Computed values

gas-phase reaction ZrCp2Cl2 + H2O → ZrCpCl2(OH) + CpH | ωB97M(2)//PBE0-D3(BJ) (remark: not checked against measurements) | reaction enthalpy at 298 K 36.9 kJ/mol
substrate-free ZrO₂ film with a thickness of 5 cation layers, cut parallel to the (111) plane of the polar Pca21 crystal, polar axis [001], 46 Å² surface cell with 1 × (N substituted for O on the P+ surface, H⁺ adsorbed on the P− surface) | LDA on r²SCAN+rVV10 geometries (remark: not checked against measurements) | γ_surf (mean of both faces, relative to the crystal and free NH3 and H2O at 0 K) 1.61 J/m^2 | excess energy over the bulk monoclinic (P21/c) polymorph and free NH₃ and H₂O molecules at 0 K 500.4 meV per cation | parent-crystal ΔE vs. bulk monoclinic (P21/c) 40.1 meV per cation | energy change ΔE on adding charges to the faces of the bare film by uptake of NH₃ and loss of H₂O (per pair, negative when favoured) 0.444 eV